At the vdW-DF-cx level, ordered CdS₀.₅Se₀.₅ in P4̄m2, No. 115 (-3% biaxial strain in the (001) plane) shows a ΔE vs. the undeformed cell of 6.750 meV/atom and a mean biaxial stress (tension positive) of -1.345 GPa.

At the r2SCAN meta-GGA level, 2H-ScCuO2 in P63/mmc (+2.4% biaxial strain in the (10-10) plane) shows a ΔE vs. the undeformed cell of 14.94 meV/atom and a mean biaxial stress (tension positive) of 7.589 GPa.

According to r2SCAN+rVV10, HfS3 in P21/m (+4.5% biaxial strain in the (001) plane, other dimensions held) has a ΔE vs. the undeformed cell of 38.84 meV/atom and a mean biaxial stress (tension positive) of 6.258 GPa.

According to PBE+D3, ordered AlSb₀.₇₅As₀.₂₅ in Amm2, No. 38 (+1.6% biaxial strain in the (001) plane) has a ΔE vs. the undeformed cell of 3.797 meV/atom and a mean biaxial stress (tension positive) of 1.324 GPa.